Computed values

lithium calcium silver chloride LiCa₂AgCl₆ [R3] | GGA-PBEsol | atomic volume 23.7 Å^3/atom
Ru-Co-Ni compound Ru₂CoNi₄ [Imm2] | MACE-MPA-0 (machine-learned potential) | heat of formation 0.12 eV/atom